rigid-ion Morse (force field) run on MnCoSn2O6 [R3] (remark: not the ground state) finished: volume = 11.5 Å³ per atom
r²SCAN run on Al1 Bi1 Ga1 In1 Sb4 [I-4] finished: volume = 34.2 Å³ per atom
GGA-PBEsol run on Nb1 O4 W1 [P-6m2], under +1.5% of biaxial strain in the (0001) plane (remark: doubtful) finished: density of states within about 0.4 eV of the Fermi level = 0.320 states/eV per atom
r²SCAN+SOC run on HfTi2NbN4 [C2/m], (010) surface, 6.1 Å film (remark: doubtful: it includes the strain energy of another functional's geometry) finished: surface energy = 2.85 J/m²
PBE+D3(BJ) run on PbMnCl2I2 [P2/m], sheet, 2 layers finished: largest spin moment on one atom = 4.429 μB
PET-OMat-S (machine-learned potential) run on WGeSi [I4mm] finished: volume = 14.5 Å³ per atom
DFT-LDA run on Cd3 Se2 Te1 (11-20) [P3m1], 6.7 Å film finished: ionization energy = 5.68 eV
DFT-LDA run on red HgI2, 2D sheet, 3 layers finished: ionization energy = 5.84 eV
GGA-PBE run on ordered LiMg0.5Zn0.5Ag2 (10-10) [R-3m], 3.9 Å film finished: mean distance to the nearest neighbour = 2.657 Å, distance between the film's outermost nuclei = 3.506 Å, shortest distance between two atoms = 2.583 Å
PBE+D3(BJ) run on In3GaSe2S2 [R3m] finished: lattice constant a = 3.883 Å, lattice constant c = 48.52 Å
GGA-PBEsol run on Be3La2As4 [P-6m2] finished: bulk modulus = 63 GPa
HSEsol run on Al1 In2 P2 Sb1 [P3m1], Ru replacing In (Ru_{In}) (site 3 of 4), 1 in 12 (remark: doubtful) finished: net spin moment of the cell = 0.500 μB, largest spin moment on one atom = 0.090 μB
CHGNet 0.3.0 (machine-learned potential) run on NiCu [C2/m], (100) surface, 9.9 Å film finished: surface energy = 1.58 J/m²
MACE-MPA-0 (machine-learned potential) run on C4 Mo1 Si3 [P3m1] finished: bulk modulus = 190 GPa
BLYP run on rock-salt ScBi [Fm-3m] finished: density of states within about 0.2 eV of the Fermi level = 0.189 states/eV per atom, mean Fermi velocity = 5.418 10⁵ m/s
GGA-PBE run on CrSi2-type HfSn2 (0001), 12.8 Å film finished: density of states within about 0.2 eV of the Fermi level = 0.614 states/eV per atom
GGA-PBEsol run on NbCo2Ni [P4/mmm] (remark: doubtful: the average over energy may be far from the value at the Fermi level itself, and can even change the other way) finished: spin polarisation near the Fermi level = -34.66 %
revPBE run on B1 Fe1, (001) slab, about 8 Å thick, with Ni for the outermost Fe finished: work function = 4.87 eV
r²SCAN run on Ge2 Nb1 Si2 Ti3 [Pmmm] finished: formation energy = -0.45 eV per atom
MACE-MPA-0+D3(BJ) (machine-learned potential) run on Te5 Zr1 [Cmcm], 2D sheet, 1 layer finished: cleavage energy = 0.42 J/m²
GGA-PBE run on Al1 As2 In2 P1 (010) [Cm], 8.3 Å film finished: surface energy = 0.56 J/m²
r²SCAN+rVV10 run on HfTiN [Cmmm], (010) surface, 3.7 Å film finished: work function = 3.82 eV
DFT-LDA run on ordered Mg0.5Zn0.5O [Cm], neutral O monovacancy (V_{O}) (site 2 of 8), 32-atom cell, from the pure elements (remark: doubtful: it includes the strain energy of another functional's geometry) finished: formation energy = 6.09 eV
GGA-PBEsol run on AuAg [R-3m], (10-10) surface, 6.8 Å film finished: density of states within about 0.2 eV of the Fermi level = 0.344 states/eV per atom
DFT-LDA run on Al1 As1 (110), 18.2 Å film (remark: doubtful: it includes the strain energy of another functional's geometry) finished: surface energy = 0.90 J/m²
GGA-PBE run on ordered Hg0.5Zn0.5Te (11-20) [P3m1], 4.5 Å film finished: ionization energy = 5.46 eV
r²SCAN run on Al2 Ga3 In1 N6 [Pm] finished: lattice constant a = 5.566 Å, lattice constant b = 3.207 Å, lattice constant c = 7.885 Å
DFT-LDA run on Ag2 Ca1 P2 (100) [I4/mmm], 8.4 Å film finished: calculated band gap = 0.00 eV
PBE+D3(BJ) run on GaAlN2 [P3m1], (11-20) surface, 9.4 Å film finished: electron affinity = 3.45 eV
PET-OMat-S (machine-learned potential) run on Pt3 Se8 V1 [P-3m1] (remark: doubtful: it includes the strain energy of another functional's geometry) finished: formation energy = -0.39 eV per atom
PW91 run on Ni2TiAl [Fm-3m], neutral Al-on-Ni antisite, 32-atom cell, from the pure elements (remark: doubtful: it includes the strain energy of another functional's geometry) finished: formation energy = 1.10 eV
PW91 run on Tl2Ga2TeSe3 [Fmm2] (remark: doubtful: it includes the strain energy of another functional's geometry) finished: energy of mixing from TlGaTe2 and TlGaSe2 in the I4/mcm structure = 8.236 meV/atom